Computed values

a mean-field microkinetic model on optB88-vdW//rev-vdW-DF2 (worse than guessing on published processes) run on thermal ALD of Cu on Cu(111) from [CuI]3, then AlH3(N(CH3)3), doses: 10 Pa for 2 s then 100 Pa for 10 s, with 5 s purges (remark: this model missed its lab check; growth may be false or begin too cold, as the functionals may put it too far downhill; unlimited, CVD-like growth from an endless supply of gas, off the film's composition; the co-reactant alone keeps depositing its own metal; the outcome rests on a by-product's vapour pressure, which is very unsure) finished: net per-cycle Cu growth at 100 °C = 100 atoms/nm²